DFT results

We ran r2SCAN+rVV10 on isolated V atom on substrate-free 1H-MoSe$_{2}$ single layer with two side-by-side through-thickness Se divacancies (remark: this method missed its lab check) and found that its adsorption energy at the most stable site, relative to the isolated atom (positive = bound) is 4.85 eV, its saddle-point energy for permeation relative to the free atom is -3.99 eV, its E$_{f}$ at the lowest-energy site (μ_V = bulk V) is 0.07 eV, its ΔE$_{TS}$ for passing through the sheet (ref. bulk V) is 0.92 eV, its relative energy of the deepest site (zero: adatom on pristine sheet) is -2.87 eV and its transition-state energy for passing through the sheet, relative to an adatom on the pristine sheet is -2.02 eV. We ran PBEsol on rescaled r2SCAN geometries on Si on one Ir site paired with O displaced from the center of a second, vacant Ir site in Ir [Fm-3m, #225] (supercell, N$_{sites}$ = 108) (remark: the same calculation in r2SCAN missed its lab check on indium's pairs in Cu and Ag; may include binding to the vacancy beside O; the interaction reaches far, so further shells and periodic images may matter) and found that its E$_{bind}$ for the most energetically favourable geometry found (positive if bound) is 1.234 eV. We ran PBEsol on rescaled r2SCAN geometries on a pair of substitutional platinum (replacing nickel) and interstitial hydrogen atoms in NiSi [Pnma, #62] (MnP structure type, 96-site supercell model, r = 2.18 Å, 1 common host neighbor, H next to 2 Ni and 2 Si) (remark: not checked against measurements) and found that its binding energy (positive for attraction) is -0.251 eV. When one niobium atom on free-standing monolayer 1H-WSe$_{2}$ with a vacancy of one tungsten and three of its selenium neighbours (cut from the upper face) is calculated with rev-vdW-DF2 on r2SCAN+rVV10 geometries (remark: the same calculation in r2SCAN+rVV10 missed its lab check), the adsorption energy at the most stable site, relative to the isolated atom (positive = bound) is 8.79 eV and the relative energy of the deepest site (zero: adatom on pristine sheet) is -6.81 eV. When one N atom on free-standing monolayer h-BN with a four-atom hole (one N and its three neighbours) whose 6 rim atoms are replaced by O is calculated with r2SCAN+rVV10 (remark: barely checked against measurements; a lower state that displaces an atom of the sheet isn't counted), the adsorption energy at the most favorable site (isolated-atom reference, positive if exothermic) is 0.11 eV, the ΔE relative to ½ N$_{2}$, deepest site is 4.66 eV and the ΔE vs a pristine-sheet adatom (deepest site) is 0.06 eV. When the Al-H pair (Al on Rh's site and interstitial H) in Rh [Fm-3m] (108-site supercell, 4.25 Å apart, sharing 1 host neighbour, H beside 6 Rh) is calculated with r2SCAN (remark: not checked against measurements), the binding energy (positive for attraction) is 0.017 eV. When a pair of substitutional tungsten (replacing molybdenum) and interstitial nitrogen atoms in Mo [Im-3m, #229] (separated by 2.17 Å, 4 host atoms adjacent to both, 5 Mo around N, 108-site supercell) is calculated with r2SCAN (remark: not checked against measurements), the binding energy (positive for attraction) is -0.105 eV. We ran PBEsol on rescaled r2SCAN geometries on a pair of substitutional titanium (replacing niobium) and interstitial oxygen atoms in Nb [Im-3m, #229] (separated by 3.69 Å, 2 host atoms adjacent to both, 6 Nb around O, 108-site supercell) (remark: not checked against measurements) and found that its binding energy (positive for attraction) is 0.008 eV. We ran PBEsol on rescaled r2SCAN geometries on a pair of substitutional titanium (replacing ruthenium) and interstitial hydrogen atoms in Ru [P6$_{3}$/mmc, #194] (supercell, N$_{sites}$ = 96) (remark: not checked against measurements) and found that its E$_{bind}$ for the most energetically favourable geometry found (positive if bound) is 0.167 eV. We ran RPBE-D3(0) on r2SCAN+rVV10 geometries on 1H-WS$_{2}$ monolayer (free-standing) with two nearest-possible S vacancies on opposite faces, plus one P atom (remark: barely checked against measurements) and found that its adsorption energy at the most favorable site (isolated-atom reference, positive if exothermic) is 4.20 eV and its ΔE vs a pristine-sheet adatom (deepest site) is -3.48 eV. When one Re atom on unsupported 1H-MoS$_{2}$ monolayer with three S columns removed around a single ring is calculated with rev-vdW-DF2 on r2SCAN+rVV10 geometries (remark: the same calculation in r2SCAN+rVV10 missed its lab check; a lower state that displaces an atom of the sheet isn't counted), the adsorption energy at the most stable site, relative to the isolated atom (positive = bound) is 7.02 eV and the relative energy of the deepest site (zero: adatom on pristine sheet) is -5.16 eV. We ran r2SCAN on a pair of substitutional titanium (replacing cobalt) and interstitial nitrogen atoms in Co [Fm-3m, #225] (separated by 1.93 Å, 4 host atoms adjacent to both, 5 Co around N, 108-site supercell) (remark: not checked against measurements; r2SCAN overstates cobalt's moment) and found that its binding energy (positive for attraction) is 0.823 eV. When one Na atom on free-standing pristine graphene, at 2% biaxial tension is calculated with RPBE on r2SCAN+rVV10 geometries (remark: the same calculation in r2SCAN+rVV10 missed its lab check; may not be converged), the adsorption energy at the most stable site, relative to the isolated atom (positive = bound) is 0.64 eV and the saddle-point energy for permeation relative to the free atom is 12.08 eV. We ran HSE06+rVV10 on r2SCAN+rVV10 geometries on one Ga atom on free-standing monolayer 1H-WS2 with two neighbouring empty S columns (remark: the same calculation in r2SCAN+rVV10 missed its lab check) and found that its adsorption energy at the most stable site, relative to the isolated atom (positive = bound) is 2.83 eV, its saddle-point energy for permeation relative to the free atom is -0.99 eV, its relative energy of the deepest site (zero: adatom on pristine sheet) is -1.82 eV and its transition-state energy for passing through the sheet, relative to an adatom on the pristine sheet is 0.01 eV. When one chromium atom on an unsupported, defect-free monolayer of 1T-PtS$_{2}$ is calculated with r2SCAN+rVV10 (remark: this method missed its lab check; at its deepest site the atom has taken the place of one Pt, which it pushed off), the adsorption energy at the most stable site, relative to the isolated atom (positive = bound) is 2.74 eV and the E$_{f}$ at the lowest-energy site (μ_Cr = bulk Cr) is 1.01 eV. We ran r2SCAN+rVV10 on one bismuth atom on an unsupported, defect-free monolayer of 1T-ZrS$_{2}$ (remark: this method missed its lab check; may not be converged) and found that its adsorption energy at the most stable site, relative to the isolated atom (positive = bound) is 0.51 eV. When one S atom on free-standing monolayer 1H-MoS2 with O in place of one S of the upper face is calculated with RPBE-D3(0) on r2SCAN+rVV10 geometries (remark: barely checked against measurements; a lower state that displaces an atom of the sheet isn't counted), the adsorption energy at the most favorable site (isolated-atom reference, positive if exothermic) is 2.01 eV and the ΔE vs a pristine-sheet adatom (deepest site) is 0.03 eV. When one S atom on isolated single-layer h-BN with a tetravacancy (N + 3 nearest neighbours) whose 6 rim atoms are O-substituted is calculated with HSE06-D3(BJ) on r2SCAN+rVV10 geometries (remark: barely checked against measurements), the adsorption energy at the most favorable site (isolated-atom reference, positive if exothermic) is 0.21 eV and the ΔE vs a pristine-sheet adatom (deepest site) is 0.57 eV. We ran PBEsol on rescaled r2SCAN geometries on the substitutional In-Mn pair (both on Ag sites) in Ag [Fm-3m, #225] (cell with 108 lattice sites, actual separation 4.11 Å, nominal site separation 4.11 Å, 4 mutual host neighbours) (remark: the same calculation in r2SCAN missed its lab check on indium's pairs in Cu and Ag) and found that its binding energy (positive for attraction) is -0.009 eV. When the H-S pair (interstitial H and S off-centre on a vacant Al site) in Al [Fm-3m] (108-site supercell, 4.40 Å apart, sharing 1 host neighbour, H beside 4 Al, S beside 4 Al) is calculated with PBEsol on rescaled r2SCAN geometries (remark: not checked against measurements; may include binding to the vacancy beside S), the binding energy (positive for attraction) is 0.021 eV. We ran HSE06+rVV10 on r2SCAN+rVV10 geometries on one Nb atom on free-standing monolayer 1H-MoSe2 with a vacancy of one Mo and all its six Se neighbours (remark: the same calculation in r2SCAN+rVV10 missed its lab check; includes a lasting relaxation of the sheet; the empty opening is metastable) and found that its adsorption energy at the most stable site, relative to the isolated atom (positive = bound) is 7.87 eV, its saddle-point energy for permeation relative to the free atom is -7.13 eV, its relative energy of the deepest site (zero: adatom on pristine sheet) is -5.60 eV and its transition-state energy for passing through the sheet, relative to an adatom on the pristine sheet is -4.86 eV. When one Pb atom on free-standing monolayer h-BN with a four-atom hole (one N and its three neighbours) whose 6 rim atoms each carry one H is calculated with rev-vdW-DF2 on r2SCAN+rVV10 geometries (remark: the same calculation in r2SCAN+rVV10 missed its lab check), the adsorption energy at the most stable site, relative to the isolated atom (positive = bound) is 0.62 eV, the saddle-point energy for permeation relative to the free atom is 1.17 eV, the relative energy of the deepest site (zero: adatom on pristine sheet) is -0.14 eV and the transition-state energy for passing through the sheet, relative to an adatom on the pristine sheet is 1.66 eV. We ran r2SCAN on a pair of substitutional cobalt (replacing copper) and interstitial hydrogen atoms in Cu [Fm-3m, #225] (separated by 1.82 Å, 4 host atoms adjacent to both, 5 Cu around H, 108-site supercell) (remark: not checked against measurements; a lower filling of the d orbitals may be missing) and found that its binding energy (positive for attraction) is 0.092 eV.